DFT results

Co₂AgSb₄ (space group R3̄m); PET-OMat-S (machine-learned potential); E_form: 0.0 eV/atom
In₂Al₂P₃Sb (space group Cm); MACE-MPA-0+D3(BJ) (machine-learned potential); lowest zone-center optical phonon frequency (negative if imaginary): 48.49 cm⁻¹